We ran transition-state theory on HSE06-D3(BJ)//r²SCAN+rVV10 on dimethylbis(methylcyclopentadienyl)hafnium adsorbed on amorphous Si<sub>3</sub>N<sub>4</sub> with 4.3 NH<sub>2</sub> and 4.3 NH per 100 Å² of surface (surface cell area 2.33 nm²) (remark: not checked against measurements; one patch of a glass that a learned potential made; the slab has a lower form) and found that its activation energy of non-dissociative desorption at 250 °C (Arrhenius) is 0.89 eV, its log10 of the rate constant for non-dissociative desorption in s⁻¹ at 150 °C is 7.2, its log10 of the rate constant for non-dissociative desorption in s⁻¹ at 250 °C is 9.2, its log10 of the rate constant for non-dissociative desorption in s⁻¹ at 350 °C is 10.6 and its log10 of the rate constant for non-dissociative desorption in s⁻¹ at 450 °C is 11.6. We ran transition-state theory on r²SCAN+rVV10 on tetrakis(ethylmethylamido)hafnium adsorbed on a full inhibitor layer of acetylacetone (enol) (bound by Hacac → C5H7O2* + ½ H2; 2.7 per nm²) on bare W(110) slab (surface cell area 1.48 nm²) (remark: not checked against measurements; with estimated vibrations) and found that its activation energy of non-dissociative desorption at 250 °C (Arrhenius) is 0.78 eV, its log10 A (s⁻¹), molecular desorption, 250 °C is 20.4, its log10 of the rate constant for non-dissociative desorption in s⁻¹ at 150 °C is 11.1 and its log10 of the rate constant for non-dissociative desorption in s⁻¹ at 250 °C is 12.9. When TiCl4 adsorbed on a full inhibitor layer of aniline (bound by aniline + OH* → C6H6N* + H2O; 2.7 per nm²) on amorphous TiO<sub>2</sub> with 4.1 OH/nm² (surface cell area 1.46 nm²) is calculated with transition-state theory on rev-vdW-DF2//r²SCAN+rVV10 (remark: not checked against measurements; one patch of a glass that a learned potential made; with estimated vibrations), the activation energy of non-dissociative desorption at 250 °C (Arrhenius) is 1.53 eV, the log10 of the rate constant for non-dissociative desorption in s⁻¹ at 150 °C is -1.9, the log10 of the rate constant for non-dissociative desorption in s⁻¹ at 250 °C is 1.6 and the log10 of the rate constant for non-dissociative desorption in s⁻¹ at 350 °C is 4.0. We ran transition-state theory on HSE06-D3(BJ)//r²SCAN+rVV10 on tricarbonyl(trimethylenemethane)ruthenium adsorbed on a full inhibitor layer of butylphosphonic acid (bound by BuPO3H2 + OH* → PC4H10O3* + H2O; 3.3 per nm²), less one molecule per cell, on amorphous HfO<sub>2</sub> with 6.7 OH/nm² (surface cell area 1.19 nm²) (remark: not checked against measurements; one patch of a glass that a learned potential made; with estimated vibrations) and found that its activation energy of non-dissociative desorption at 250 °C (Arrhenius) is 0.85 eV, its log10 of the rate constant for non-dissociative desorption in s⁻¹ at 150 °C is 7.4, its log10 of the rate constant for non-dissociative desorption in s⁻¹ at 250 °C is 9.4 and its log10 of the rate constant for non-dissociative desorption in s⁻¹ at 350 °C is 10.7. We ran transition-state theory on rev-vdW-DF2//r²SCAN+rVV10 on acetone adsorbed on amorphous Al<sub>2</sub>O<sub>3</sub> with 7.2 OH/nm² (surface cell area 1.11 nm²) (remark: not checked against measurements; includes a surface proton's move; one patch of a glass that a learned potential made; the slab has a lower form) and found that its activation energy of non-dissociative desorption at 250 °C (Arrhenius) is 0.91 eV, its log10 of the rate constant for non-dissociative desorption in s⁻¹ at 150 °C is 7.0, its log10 of the rate constant for non-dissociative desorption in s⁻¹ at 250 °C is 9.1, its log10 of the rate constant for non-dissociative desorption in s⁻¹ at 350 °C is 10.5 and its log10 of the rate constant for non-dissociative desorption in s⁻¹ at 450 °C is 11.5. We ran transition-state theory on optB88-vdW//r²SCAN+rVV10 on tricarbonyl(trimethylenemethane)ruthenium adsorbed on a full inhibitor layer of 2,2,6,6-tetramethyl-3,5-heptanedione (enol) (bound by Hthd → C11H19O2* + ½ H2; 1.3 per nm²), less one molecule per cell, on bare Cu(111) slab (surface cell area 1.48 nm²) (remark: not checked against measurements; the inhibitors move aside, over an unknown barrier; with estimated vibrations) and found that its activation energy of non-dissociative desorption at 250 °C (Arrhenius) is 0.78 eV, its log10 of the rate constant for non-dissociative desorption in s⁻¹ at 150 °C is 8.3, its log10 of the rate constant for non-dissociative desorption in s⁻¹ at 250 °C is 10.1 and its log10 of the rate constant for non-dissociative desorption in s⁻¹ at 350 °C is 11.3. When thiophene adsorbed on clean TiN (100) facet (surface cell area 1.16 nm²) is calculated with transition-state theory on rev-vdW-DF2//r²SCAN+rVV10 (remark: not checked against measurements), the activation energy of non-dissociative desorption at 250 °C (Arrhenius) is 0.86 eV, the log10 of the rate constant for non-dissociative desorption in s⁻¹ at 150 °C is 7.9, the log10 of the rate constant for non-dissociative desorption in s⁻¹ at 250 °C is 9.9, the log10 of the rate constant for non-dissociative desorption in s⁻¹ at 350 °C is 11.2 and the log10 of the rate constant for non-dissociative desorption in s⁻¹ at 450 °C is 12.1. We ran transition-state theory on ωB97M-V//r²SCAN+rVV10 on tricarbonyl(1,3-cyclohexadiene)ruthenium adsorbed on a full inhibitor layer of butylphosphonic acid (bound by BuPO3H2 + OH* → PC4H10O3* + H2O; 3.4 per nm²) on amorphous SiO<sub>2</sub> with 4.1 OH/nm² (surface cell area 1.45 nm²) (remark: not checked against measurements; one patch of a glass that a learned potential made; the slab has a lower form; with estimated vibrations) and found that its activation energy of non-dissociative desorption at 250 °C (Arrhenius) is 0.61 eV, its log10 of the rate constant for non-dissociative desorption in s⁻¹ at 150 °C is 10.8 and its log10 of the rate constant for non-dissociative desorption in s⁻¹ at 250 °C is 12.2.